Simulation summary

Task: estimate the r2SCAN meta-GGA result for Ti4Zn3Al2 (space group C2/m, #12).
Answer: ρ × λ (worst axis) 52.7 ×10⁻¹⁶ Ω m²

Q: What does r²SCAN+SOC give for CaMoN2 (space group P63/mmc)?
A: The band gap Eg including spin-orbit coupling (r2SCAN) is 0.15 eV.

Q: What does HSE06 hybrid DFT give for LiYMo3O8 (space group P3m1)?
A: The computed band-gap energy is 1.54 eV.

Task: estimate the r²SCAN+U result for Ba6Co6O16F (space group Cm, #8).
Answer: electric field gradient (EFG) Vzz at fluorine nuclei -0.74 ×10²¹ V/m² and fluorine electric field gradient (EFG) asymmetry parameter 0.03

Q: What does r²SCAN+U give for Mg14NiCoO16 (space group P4/mmm, #123)?
A: The mh* along c is 5.2 m_e.

Q: What does r²SCAN shifted to the HSE06 gap give for Na3PaNp2N6 (space group C2/m, #12)?
A: The computed onset energy in excess of the band gap Eg is 0.13 eV, the absorption threshold for vertical transitions at α = 10 μm⁻¹ is 2.54 eV, the direct optical absorption coefficient α at λ = 589 nm is 0.00 per μm and the theoretical maximum power conversion efficiency of a 0.5 μm thick solar cell from direct absorption is 13.6 %.

Task: estimate the r²SCAN+rVV10 result for GaBi3 (space group Pm-3m, #221).
Answer: computed band-gap energy 0.00 eV

Q: What does r2SCAN meta-GGA give for BaZnP2 (space group I4/mmm, #139)?
A: The bare Drude plasma energy is 3.68 eV, the lowest principal unscreened plasma frequency is 0.17 eV, the first (lowest) plasmon energy is 1.95 eV, the width of the transparency window above the plasmon is 0.00 eV, the solar absorptivity of the opaque material is 55 % and the T_vis of a 10 nm film is 72 %.